First-principles data

According to DFT (LDA), a neutral Ge(i) center in zinc-blende Si0.5Ge0.5 (F-43m) (32-atom supercell, Ge-rich conditions) (remark: doubtful: it includes the strain energy of another functional's geometry) has a defect formation energy of 3.25 eV.

According to rVV10, a neutral Hf interstitial in HfTiSe4 (P-3m1) (24-atom cell, from the pure elements) (remark: doubtful: it includes the strain energy of another functional's geometry) has a defect formation energy of -0.98 eV.

According to DFT-PBEsol, a neutral Ca(i) center in tetragonal ordered Ba0.1Sr0.1Ca0.8 (P4/m) (30-atom simulation cell, with respect to the elemental phases) has a defect formation energy of 1.69 eV.

At the DFT-PBEsol level, a neutral V(N) center (site 2 of 5) in monoclinic Ga6N5P (Cm) (24-atom simulation cell, with respect to the elemental phases) shows a defect formation energy of 2.78 eV.

According to DFT-PBEsol, a neutral N vacancy in spinel Sn3N4 (Fd-3m) (28-atom cell, Sn-rich) has a defect formation energy of 1.53 eV.

According to DFT (LDA), a neutral O(i) center in cubic RuGe (Pm-3m) (32-atom supercell, Ru-rich conditions) (remark: doubtful: it includes the strain energy of another functional's geometry) has a defect formation energy of 0.65 eV.

At the MACE-MPA-0 (machine-learned potential) level, a neutral V(O) center (next to 1 P) in tetragonal Sc2AsPO8 (I-4m2) (48-atom simulation cell, with respect to the elemental phases) shows a defect formation energy of 4.52 eV.

According to DFT-PBEsol, a neutral Al(In) center in orthorhombic In2AlN3 (Imm2) (30-atom simulation cell, with respect to the elemental phases) has a defect formation energy of -2.69 eV.

According to DFT-r2SCAN, a neutral V(N) center (site 4 of 6) in monoclinic HfZrN2O (Cm) (30-atom simulation cell, with respect to the elemental phases) has a defect formation energy of 4.08 eV.

At the DFT-PBE level, a neutral Zr(Ti) center in trigonal ZrTi2N3 (P-3m1) (24-atom simulation cell, with respect to the elemental phases) shows a defect formation energy of 0.19 eV.

According to PBE+D3(BJ), a neutral V(Se) center (site 3 of 5) in monoclinic In6Se5S (Cm) (36-atom simulation cell, with respect to the elemental phases) has a defect formation energy of 2.20 eV.

At the rev-vdW-DF2 level, a neutral S(Se) center in orthorhombic Li3PS2Se2 (Fmm2) (32-atom simulation cell, with respect to the elemental phases) (remark: doubtful: it includes the strain energy of another functional's geometry) shows a defect formation energy of -0.56 eV.

According to DFT-PBEsol, a neutral V(Ir) center in rhombohedral IrPt (R-3m) (32-atom supercell, Ir-rich conditions) (remark: doubtful) has a defect formation energy of 1.45 eV.

According to DFT-PBEsol, a neutral V(Ga) center in hexagonal AgCuGa2O4 (P-6m2) (32-atom simulation cell, with respect to the elemental phases) has a defect formation energy of 7.58 eV.

At the DFT (LDA) level, a neutral O interstitial in GeSi5 (Cm) (36-atom cell, Ge-rich) (remark: doubtful: it includes the strain energy of another functional's geometry) shows a defect formation energy of -3.55 eV.

At the DFT-PBE level, a neutral Co vacancy (next to 8 Co and 4 Fe) in FeCo4 (I4/mmm) (25-atom cell, Co-rich) shows a defect formation energy of 1.85 eV.